Calculated properties

LAK on r²SCAN geometries predicts that an O atom (bonded to 2 Ga and 1 Zn; 2.64 Å from the defect) at interstitial H (charge +1; as a hydroxyl; nearest metals Zn at 2.4 Å, Ga at 2.4 Å, Zn at 2.4 Å, Ga at 2.6 Å and Zn at 3.0 Å) in amorphous Ga-Zn oxide (Ga:Zn = 1:1) (remark: such values missed their lab check; a learned potential made the glass) has a quadrupole coupling C_Q of ¹⁷O of 4.72 MHz.

r²SCAN+rVV10 predicts that polar orthorhombic (Pca21) HfO₂ with Pr on 6.25% of the cation sites and compensating vacancies on 1.56% of the O sites (stress-free, one quasi-random Hf30Pr2O63 cell, uniform polarization reversal with the polar and spacer layers swapping roles) (remark: not checked against measurements; another path to the same state is lower) has a switching barrier of 86.4 meV per formula unit.

r²SCAN ΔSCF on r²SCAN+rVV10 geometries predicts that an F atom (bonded to 2 Ru of the surface) of reacted hexafluorobutadiene (split into F (on Ru) and C4F5 (on O and Ru)) on Ru(0001) with a quarter monolayer of atomic oxygen adsorbed at hcp hollows in a (2×2) arrangement (coverage 0.99 per nm²) (remark: not checked against measurements; other products may be lower) has a core-level F 1s binding-energy shift (relative to F bonded to C in gaseous C4F6, F-C 1.31 Å, after adding the adsorbate-free surface's work function) of -6.69 eV, an initial-state part of the F 1s shift (relative to F bonded to C in gaseous C4F6, F-C 1.31 Å, after adding the adsorbate-free surface's work function) of -2.48 eV and a final-state (screening) part of the F 1s shift (relative to F bonded to C in gaseous C4F6, F-C 1.31 Å, after adding the adsorbate-free surface's work function) of -4.21 eV.

r²SCAN+rVV10//rev-vdW-DF2 gives bond cleavage in N₂H₄* to yield NH₂NH* and H* on Ir(211) with an acetylacetonate adlayer of 1.6 ligands nm⁻² (1.82 nm² cell, acac: acetylacetonate) (remark: the same calculation in rev-vdW-DF2 missed its lab check on clean surfaces' barriers; the layer rearranges into a higher form than its reference, and a lower one may exist; the layer has a lower arrangement that the search missed; the layer rearranges into a lower form than its reference; the search may have missed a lower arrangement of the layer) an activation barrier from the adsorbed reactant of 0.76 eV and a reverse activation barrier from the separately adsorbed products of 1.12 eV.